Computed values

- W(CO)6 on clean GaN(10-10), coverage 1.01 per nm², reacted: split into WC6O5 (on Ga and N) and O (on Ga), 1 C-O bond opened: RPBE-D3//r2SCAN+rVV10 (remark: not checked against measurements; other products may be lower) reactive adsorption energy from the gas (negative if exothermic) -3.19 eV
- the reaction SiH3Cl* → SiH2Cl* + H* on Si-terminated tetragonal WSi2(112) precovered with 16.9 F per nm², 1.24 nm² cell: harmonic transition-state theory on rev-vdW-DF2 (remark: this method missed its lab check on clean surfaces' barriers; the layer has a lower arrangement that the search missed; the barrier may be too high, as the path starts above the reactants' lowest state; the surface itself rearranges; the layer rearranges into a higher form than its reference, and a lower one may exist; may include a further rebuilding of the surface) log10 of the reaction probability per collision from the gas (300 °C, if the layer doesn't block it) -23.0
- tungsten (W) (Pm-3n, no. 223), interstitial P (P_i) diffusion, PH3/H2 atmosphere at 1 bar per gas, treated as a dilute solid solution with no compound precipitation: PBEsol + harmonic transition-state theory on rescaled r2SCAN geometries and vibrations (remark: not checked against measurements) log10 of the permeability in atoms/(m s) (100 °C) -31.7, log10 of the permeability in atoms/(m s) (400 °C) -7.3, log10 of the permeability in atoms/(m s) (800 °C) 4.1
- bare Al(111), ordered monolayer of the alcohol C8H18O (R-OH → RO* + ½ H2, R = octyl), 4.84 molecules per nm², 1 per cell: rev-vdW-DF2 (remark: this kind of calculation missed its lab check) monolayer thickness (from the uncoated surface's top atom to the molecules', not counting H) 9.8 Å